Within ωB97M-V//r²SCAN+rVV10, C6H6 adsorbed on amorphous SiO2 surface with an OH density of 4.1 nm⁻² (surface cell area 1.45 nm²) (remark: not checked against measurements; one patch of a glass that a learned potential made; the slab has a lower form) is found to have an adsorption energy for molecular (undissociated) adsorption, negative if favourable of -0.70 eV.

CH2CH(ads) → CH2C(ads) + H(ads) on the Mo(111) surface was studied in rev-vdW-DF2, where its d(C–H) at the transition state for the bond being cleaved equals 1.40 Å, its ν_imag of the transition state (magnitude, slab frozen) equals 654 cm-1, its q_ads(TS), net Bader charge equals -1.15 e and its ZPE difference between transition state and initial state equals -0.14 eV.

Within PBEsol, tetragonal (P42/nmc) Hf0.5Zr0.5O2 with Ti on 6.25% of the cation sites (clamped to the polar phase's (111) plane at -2% biaxial strain, in its own lowest orientation, one quasi-random Hf15Zr15Ti2O64 cell) (remark: not checked against measurements; the tetragonal cell is distorted, and is tetragonal only on average) is found to have a calculated band-gap energy (counting any defect levels) of 3.30 eV.

Within HSE06 ΔSCF on r²SCAN+rVV10 geometries, a surface O atom (bonded to 2 Zn, and to Al of the adsorbate; 1.5 Å below the adsorbate-free surface's top heavy atom) beside the adsorbed product of the step AlMe2* → AlMe* + Me* (earlier: AlMe3 monomer dissociates at its bond to Me) on bare, unpassivated amorphous InGaZnO4 (coverage 0.86 × 10¹⁴ cm⁻²) (remark: its lab check passed, but had no case like this; one small patch, and a learned potential made the glass; the product may have lower forms) is found to have a BE(O 1s) relative to E_vac of the surface prior to adsorption (single-line experimental calibration) of 536.36 eV and an O 1s binding energy shift relative to the substrate peak of 0.31 eV.

atomic O adsorbed on TiN(111), with a full layer of O in the places of the next N, and H on one O in three (coverage 1.08 per nm²) was studied in r²SCAN+rVV10 (remark: an idealized termination; a bond of the surface opens), where its q_ads (Bader, net) equals -1.24 e, its Δφ upon adsorption equals 0.16 eV and its size of the Hirshfeld-partitioned spin moment on the adsorbed species equals 0.00 μ_B.

The reaction HfCp(NMe2)3 → C11H22HfN3* + H* (by C-H scission; HfCp(NMe2)3 = (cyclopentadienyl)tris(dimethylamido)hafnium) at a full inhibitor layer of acetylacetone (enol) (bound by Hacac → C5H7O2* + ½ H2; 2.5 per nm²), less one molecule per cell, on Ru(0001) (clean surface) (surface cell area 1.57 nm²) was studied in r²SCAN+rVV10, where its transition-state C–H distance (reacting atoms) equals 1.65 Å, its transition-state H–Ru distance (reacting atoms) equals 1.77 Å and its transition-state C–Ru distance (reacting atoms) equals 2.50 Å.

Within ωB97X-D3(BJ), gaseous TaCl5(NHMe2)⁻ (doublet, anion of: pentachloro(dimethylamine)tantalum) is found to have a widest Cl–Ta–N angle of 173 deg.

In on Hf's site in monoclinic HfO2 [P21/c] (net spin 2 μB at charge +1 and 1 μB at charge 0) was studied in HISS (remark: the same atoms are lower as another defect; such values missed their lab check), where its photon energy of vertical emission on electron capture at charge +1, if radiative equals 4.33 eV.

Interstitial Ni at the 30° Shockley partial in Si [Fd-3m] (Burgers vector 1/6⟨112⟩, line along ⟨110⟩, glide plane (111), core structure: glide set, with its core atoms paired along the line, one defect per 15.4 Å of line) was studied in HSE06 on r²SCAN geometries (remark: not checked against measurements), where its ground-state charge of the core-segregated defect with EF at the middle of the band gap equals 0.00 e and its most stable charge state in the bulk with the Fermi level at mid-gap equals 0.00 e.

An O atom (bonded to 1 Ga and 2 Zn at 1.83 to 1.95 Å) in a-In–Ga–Zn–O with cation ratio In:Ga:Zn = 1:3:6 (pristine structure from quench run 3) was studied in r²SCAN (remark: such values missed their lab check; a learned potential made the glass), where its oxygen-17 quadrupolar coupling C_Q equals 4.61 MHz and its asymmetry ηQ of the quadrupole coupling tensor equals 0.53.

the gas-phase reaction AlMeCl2 + HF → AlMeFCl + HCl was studied in transition-state theory on r²SCAN-D4//PBE0-D3(BJ) (remark: not checked against measurements; the saddle lies below the separated products; the reactants first form a complex; the barrier from the reactants' complex may be much higher; at the collision or kT/h limit), where its log10 of the rate per molecule in s⁻¹ at a co-reactant partial pressure of 100 Pa and 200 °C equals 7.0, its log10 of the rate per molecule in s⁻¹ at a co-reactant partial pressure of 100 Pa and 300 °C equals 6.9 and its log10 of the rate per molecule in s⁻¹ at a co-reactant partial pressure of 100 Pa and 400 °C equals 6.9.

Within LAK + Boltzmann transport with a constant relaxation time, Mo2As3 [C2/m, no. 12] (r2SCAN-optimized geometry with lattice parameters b < c < a) (remark: the same calculation in r2SCAN missed its lab check on Hall coefficients for a constant mean free path; a component's sign depends on the scattering that is assumed; so anisotropic that a polycrystal's value can lie far from the mean) is found to have an ordinary Hall coefficient R0 in the weak-field limit at 295 K, averaged over directions (negative for electron-like carriers) of 8.21 ×10⁻¹⁰ m³/C.

Within DLPNO-CCSD(T)/CBS//B3LYP-D4 plus ωB97M-V/SMD solvation, the rupture of the Al–O linkage of Al(OH)2(H2O)–OSi(OH)3 (a molecular model of aluminum silicate) on reaction with HCl in water (3 additional explicit water molecules, 1 M preassociated etchant, incoming ligand binds to the metal first) (remark: this method missed its lab check; includes the metal's uptake of water; the metal may hold too few waters; forms with a further bridge, which can be much lower, were left out) is found to have a Gibbs free energy of the reactant complex relative to the separated reactants at 25 °C of -27.3 kJ/mol, a ΔG‡(TS1) vs. separated reactants (Al–Cl formation, 25 °C) of -19.1 kJ/mol, a G(first intermediate) − G(separated reactants) at 25 °C (intermediate with the bond intact and a new non-water group on the metal) of -33.3 kJ/mol, a relative Gibbs energy of TS2 (hydrogen transfer, 25 °C, separated reactants as zero) of 10.7 kJ/mol, a ΔG(IM2) relative to isolated reactants (bond unbroken, new metal-bound group other than H₂O, T = 25 °C) of 2.9 kJ/mol and a TS3 free energy vs. free reactants (Al-O bond rupture, 25 °C) of 15.4 kJ/mol.

the Σ37 (743)[-111] symmetric tilt grain boundary in fcc Rh was studied in RPBE (remark: not checked against measurements), where its work of separation, W_sep equals 3.06 J m⁻².

Within HSE06 + Boltzmann transport with a constant mean free path, pašavaite (Pd3Pb2Te2) (geometry optimized at the r²SCAN level, axis convention a < c < b) (remark: not checked against measurements) is found to have a transverse ordinary magnetoresistance Δρ/ρ0 (three-axis mean, B × mean free path = 100 T·nm) of 2.1 %, a transverse ordinary magnetoresistance Δρ/ρ0 (three-axis mean, B × mean free path = 1000 T·nm) of 61 %, an orbital contribution to the longitudinal magnetoresistance at Bλ = 100 T nm, averaged over x, y and z of 1.1 % and an orbital contribution to the longitudinal magnetoresistance at Bλ = 1000 T nm, averaged over x, y and z of 16 %.

Within r²SCAN-D4//ωB97X-D3(BJ), the gas-phase dissociative ionization e⁻ + MoMeCl4 → MoCl4⁺ + CH3 + 2 e⁻ (remark: not checked against measurements) is found to have a thermochemical onset at 0 K of 9.57 eV.

the polar Pca2₁ phase of HfO2 with 3.12 cat.% Mg and compensating vacancies on 1.56% of O sites (one Hf31MgO63 quasi-random supercell as a single-domain (111) film, equibiaxial strain of -3%, Voigt axes set with 1 on the long axis and 3 on the polarization vector counted from the fluorite structure) was studied in PBEsol (remark: not checked against measurements), where its elastic stiffness C44 equals 87 GPa, its elastic stiffness C55 equals 93 GPa and its elastic stiffness C66 equals 130 GPa.

polar orthorhombic (Pca21) Hf0.5Zr0.5O2 with Ge on 6.25% of the cation sites ((001) film at -1% biaxial strain, one quasi-random Hf15Zr15Ge2O64 cell, lowest unconstrained path found for polarization reversal in 32 formula units) was studied in HSE06 on r²SCAN+rVV10 geometries (remark: not checked against measurements), where its activation barrier for ferroelectric switching equals 16.1 meV per formula unit.

Within PBE0-D3(BJ)//ωB97X-D3(BJ), the gas-phase dissociative electron attachment e⁻ + AsH2(SiMe3) → AsH2 + SiMe3⁻ (remark: not checked against measurements) is found to have a thermochemical onset at 0 K of 2.19 eV.

Within DD-PBE0, one added water molecule (whole or as two hydroxyls) in amorphous In-Ga-Zn oxide (In:Ga:Zn = 2:1:1) (at a site beside a void where it rests at charge 0 as two hydroxyls, with O bonded to Zn at 2.07 Å, In at 2.16 Å, In at 2.55 Å, and O bonded to Zn at 1.99 Å, In at 2.10 Å) (remark: a learned potential made the glass; not checked against measurements, and a related check on crystals missed; one site in one model; includes a lasting rearrangement of the glass) is found to have a reaction energy for dissociation of the molecule into two hydroxyls of -0.70 eV.

Within PBE0-D3(BJ)/SMD//B3LYP-D4 with no outer waters, the aqueous conversion of [Al(C5H7O2)(OH)(H2O)3]⁺ (octahedral, singlet, ligand bound by 2 carbonyl O) to [Al(C5H7O2)(OH)(H2O)2]⁺ (trigonal bipyramidal, singlet, ligand bound by 2 carbonyl O) (balanced by liquid water; ligand, in any protonation state: acetylacetonate) (remark: not checked against measurements) is found to have a ΔG° at 25 °C of 6.7 kJ/mol.

Within harmonic transition-state theory on rev-vdW-DF2, the reaction Si3H8* → SiH3SiH2* + SiH3* on Si-terminated C54-TiSi2(111) (remark: this method missed its lab check on barriers; an earlier saddle may be higher; it probably has a faster way to split) is found to have a log10 kf(200 °C) in s⁻¹ of 9.3, a log10 kf(300 °C) in s⁻¹ of 9.8, a log10 kf(400 °C) in s⁻¹ of 10.2, a base-10 logarithm of the per-site reverse rate constant in s⁻¹ at 300 °C and unit coverages of 7.2 and a log10 of the reaction probability per gas-surface collision at 300 °C of -1.3.

Mn on Ga's site in beta-Ga2O3 [C2/m] (charge 0, spin 2, on the Ga site with 6 O at a mean 2.00 Å, about C1 symmetry, nucleus: O with 2 Ga at 1.81 to 1.90 Å and 1 Mn at 2.07 Å, 2.07 Å from the atom with the most spin) was studied in HSE06, where its ¹⁷O Fermi contact term equals -16.1 MHz, its anisotropic part b of the ¹⁷O hyperfine interaction (A∥ = a_iso + 2b) equals -2.41 MHz, its ∫(ρ↑ − ρ↓) dV over the atom's Voronoi cell equals 0.085 electrons, its Ns↑ − Ns↓ in the atom's PAW sphere equals 0.007 electrons and its net p-electron spin within the atom's projector augmented-wave sphere equals 0.057 electrons.

FeB-type HfSi [Pnma] was studied in r²SCAN with spin–orbit coupling (remark: not checked against measurements), where its squared Drude plasma frequency (ħω_p)² along a equals 6.00 eV², its ħ²ω_p² (Drude, E ∥ b) equals 6.89 eV² and its square of the intraband plasma energy along the c axis equals 5.01 eV².